monolayer WSSe (Se side down) on Zn(0001); r2SCAN+rVV10 with HSE06 band edges (remark: this method failed a lab check: a barrier's change between two contacts, against spectra); n-type Schottky barrier height: 0.812 eV; p-type Schottky barrier height: 1.12 eV
Fm-3m YSe(100) on P63mc BeO(11-20); r2SCAN+rVV10 with HSE06 band edges (remark: this method failed a lab check: a barrier's change between two metals on one substrate); n-type Schottky barrier height: 3.49 eV; p-type Schottky barrier height: 6.11 eV
trigonal IrGe4(0001)/trigonal Ge2Sb2Te5(0001) contact; r2SCAN+rVV10 with HSE06 band edges (remark: this method failed a lab check: a barrier's change between two metals on one substrate); n-type Schottky barrier height: 0.374 eV; p-type Schottky barrier height: -0.0415 eV
InAs(001) covered by Be; r2SCAN with HSE06 band edges (remark: this method failed a lab check: a barrier's change between two contacts on one III–V crystal; this method failed a lab check: a barrier's change between two nitrides or other such compounds on Si or Ge); n-type Schottky barrier height: -0.594 eV; p-type Schottky barrier height: 0.843 eV
fcc Ag(111)/tetragonal SrMoO4(101) contact, coincidence cell 3; r2SCAN+rVV10 with HSE06 band edges (remark: this method failed a lab check: a barrier's change between two metals on one substrate); n-type Schottky barrier height: 1.68 eV; p-type Schottky barrier height: 3.50 eV
tetragonal NbAs(001)/tetragonal Si3Ge(110) [diamond structure (100)] contact; r2SCAN+rVV10 with HSE06 band edges (remark: this method failed a lab check: a barrier's change between two metals on one substrate); n-type Schottky barrier height: 0.499 eV; p-type Schottky barrier height: 0.326 eV
orthorhombic TiGe2(111)/γ-AgI(110) contact; r2SCAN+rVV10 with HSE06 band edges (remark: this method failed a lab check: a barrier's change between two metals on one substrate); n-type Schottky barrier height: 1.21 eV; p-type Schottky barrier height: 1.06 eV
hexagonal Hf(0001)/cubic Ag2O(110) contact; r2SCAN+rVV10 with HSE06 band edges (remark: this method failed a lab check: a barrier's change between two metals on one substrate); n-type Schottky barrier height: 0.0917 eV; p-type Schottky barrier height: 0.939 eV
P63/mmc NbSe2(0001) on I-42d CuPN2(100); r2SCAN+rVV10 with HSE06 band edges (remark: this method failed a lab check: a barrier's change between two metals on one substrate); n-type Schottky barrier height: 2.17 eV; p-type Schottky barrier height: 1.12 eV
Sr-ended SrZrO3(010) with a Pt(001) overlayer; r2SCAN+rVV10 with HSE06 band edges; n-type Schottky barrier height: 2.40 eV
orthorhombic AuSn4(010)/cubic SiC2N4(100) contact; r2SCAN+rVV10 with HSE06 band edges (remark: this method failed a lab check: a barrier's change between two metals on one substrate); n-type Schottky barrier height: 3.49 eV; p-type Schottky barrier height: 2.07 eV
Pm-3m VIr3(110) on Pa-3 MgSe2(110); r2SCAN+rVV10 with HSE06 band edges (remark: this method failed a lab check: a barrier's change between two metals on one substrate); n-type Schottky barrier height: 1.42 eV; p-type Schottky barrier height: 1.25 eV
Cmcm VB(010) on P42/nmc ZrO2(100); r2SCAN+rVV10 with HSE06 band edges (remark: this method failed a lab check: a barrier's change between two metals on one substrate); n-type Schottky barrier height: 1.66 eV; p-type Schottky barrier height: 4.03 eV
cubic V3Sn(110)/sillenite Bi12GeO20(110) contact; r2SCAN+rVV10 with HSE06 band edges (remark: this method failed a lab check: a barrier's change between two metals on one substrate); n-type Schottky barrier height: 0.738 eV; p-type Schottky barrier height: 2.63 eV
cubic TiN(100)/cubic ScNiBi(110) contact; r2SCAN+rVV10 with HSE06 band edges (remark: this method failed a lab check: a barrier's change between two metals on one substrate); n-type Schottky barrier height: 0.349 eV; p-type Schottky barrier height: -0.145 eV
C15 YNi2(111)/hexagonal BaAgSb(0001) contact; r2SCAN+rVV10 with HSE06 band edges (remark: this method failed a lab check: a barrier's change between two metals on one substrate); n-type Schottky barrier height: 0.618 eV; p-type Schottky barrier height: -0.264 eV
tetragonal TiAl(001)/cubic GaSb(100) contact; r2SCAN+rVV10 with HSE06 band edges (remark: this method failed a lab check: a barrier's change between two metals on one substrate); n-type Schottky barrier height: 0.309 eV; p-type Schottky barrier height: 0.305 eV
BP(110) covered by TaC; r2SCAN with HSE06 band edges (remark: this method failed a lab check: a barrier's change between two contacts on one III–V crystal; this method failed a lab check: a barrier's change between two nitrides or other such compounds on Si or Ge); n-type Schottky barrier height: 0.820 eV; p-type Schottky barrier height: 1.13 eV
fcc Au(111)/orthorhombic YAlO3(110) contact, coincidence cell 3; r2SCAN+rVV10 with HSE06 band edges (remark: this method failed a lab check: a barrier's change between two metals on one substrate); n-type Schottky barrier height: 4.02 eV; p-type Schottky barrier height: 3.34 eV
P42/mnm RuO2(110) on P42/mnm MgF2(110); r2SCAN+rVV10 with HSE06 band edges (remark: this method failed a lab check: a barrier's change between two metals on one substrate); n-type Schottky barrier height: 4.76 eV; p-type Schottky barrier height: 4.87 eV
CsCl-type ThTe(100)/cubic Y3Al5O12(100) contact; r2SCAN+rVV10 with HSE06 band edges (remark: this method failed a lab check: a barrier's change between two metals on one substrate); n-type Schottky barrier height: 1.09 eV; p-type Schottky barrier height: 5.16 eV
GaP(110) covered by Y3Si5; r2SCAN with HSE06 band edges (remark: this method failed a lab check: a barrier's change between two contacts on one III–V crystal; this method failed a lab check: a barrier's change between two nitrides or other such compounds on Si or Ge); n-type Schottky barrier height: 1.20 eV; p-type Schottky barrier height: 1.04 eV
InAlAs2(110) covered by Lu3Si5; r2SCAN with HSE06 band edges (remark: this method failed a lab check: a barrier's change between two contacts on one III–V crystal; this method failed a lab check: a barrier's change between two nitrides or other such compounds on Si or Ge); n-type Schottky barrier height: 0.403 eV; p-type Schottky barrier height: 0.958 eV
fcc Ag(111)/rhombohedral NiTiO3(0001) contact; r2SCAN+rVV10 with HSE06 band edges (remark: this method failed a lab check: a barrier's change between two metals on one substrate); n-type Schottky barrier height: 1.73 eV; p-type Schottky barrier height: 2.43 eV
fcc Pt(100)/hexagonal ZnO(10-10) contact; r2SCAN+rVV10 with HSE06 band edges (remark: this method failed a lab check: a barrier's change between two metals on one substrate); n-type Schottky barrier height: 0.640 eV; p-type Schottky barrier height: 1.88 eV; vs experiment: Pt on ZnO: Schottky barrier for electrons = 0.75 eV (300 K, n-type)
tetragonal NbAs(001)/cubic InP(110) contact; r2SCAN+rVV10 with HSE06 band edges (remark: this method failed a lab check: a barrier's change between two metals on one substrate); n-type Schottky barrier height: 0.577 eV; p-type Schottky barrier height: 0.805 eV
CdS(10-10) covered by Tl; r2SCAN with HSE06 band edges (remark: this method failed a lab check: a barrier's change between two contacts on one III–V crystal; this method failed a lab check: a barrier's change between two nitrides or other such compounds on Si or Ge); n-type Schottky barrier height: 0.601 eV; p-type Schottky barrier height: 1.56 eV
cubic ZrIr3(110)/monoclinic Ba3As14(010) contact; r2SCAN+rVV10 with HSE06 band edges (remark: this method failed a lab check: a barrier's change between two metals on one substrate); n-type Schottky barrier height: 1.04 eV; p-type Schottky barrier height: 0.714 eV
B2 VTc(110)/rhombohedral Ba3W2O9(01-12) contact; r2SCAN+rVV10 with HSE06 band edges (remark: this method failed a lab check: a barrier's change between two metals on one substrate); n-type Schottky barrier height: 0.910 eV; p-type Schottky barrier height: 4.01 eV
Pnma IrGe(001) on P42/nmc ZrO2(001); r2SCAN+rVV10 with HSE06 band edges (remark: this method failed a lab check: a barrier's change between two metals on one substrate); n-type Schottky barrier height: 1.38 eV; p-type Schottky barrier height: 4.31 eV
B2 HoRh(110)/spinel Mg2GeO4(110) contact; r2SCAN+rVV10 with HSE06 band edges (remark: this method failed a lab check: a barrier's change between two metals on one substrate; 4f levels left out); n-type Schottky barrier height: 0.883 eV; p-type Schottky barrier height: 4.37 eV
Fm-3m Ag(111) on P212121 ZnO2H2(001); r2SCAN+rVV10 with HSE06 band edges (remark: this method failed a lab check: a barrier's change between two metals on one substrate); n-type Schottky barrier height: 1.99 eV; p-type Schottky barrier height: 2.93 eV